DFT results

r2SCAN on r2SCAN+rVV10 geometries gives a C atom (in C6H18SbSi2Zn; bonded to 3 H and Si; one of 6 alike) of the adsorbed product of the step O-ZnCl* + Sb(SiMe3)3 → O-Zn(Sb(SiMe3)2)* + SiMe3Cl (earlier: ZnCl2 binds at O-H and loses Cl as HCl) on α-cristobalite SiO₂(101) slab with single (Q3) silanols at a coverage of 4.9 nm⁻² (adsorbate coverage of 0.61 per nm²) (remark: the product may have lower forms; less sure, as electrons probably drifted into a level that the hole pulls down) a final-state partial charge on C from Bader analysis, including the charge of the core hole of -1.37 e and a core-hole-induced increase in the adsorbate's Bader electron count (overestimates CT) of 0.08.
r2SCAN on r2SCAN+rVV10 geometries gives a C atom (in a molecule with no bond to the surface; bonded to 3 H and C; one of 12 alike) of intact adsorbed Hf(OtBu)4 on (0001) face of beta-Si₃N₄ bearing 6.0 NH₂ and 6.0 NH species per square nanometre (adsorbate coverage of 0.67 per nm²) a Bader atomic charge q(C) in the electronic ground state of -0.01 e, a final-state partial charge on C from Bader analysis, including the charge of the core hole of -1.10 e, a core-hole-induced increase in the adsorbate's Bader electron count (overestimates CT) of 0.05 and a range (max − min) of C 1s shifts over like atoms in the initial-state approximation of 0.59 eV.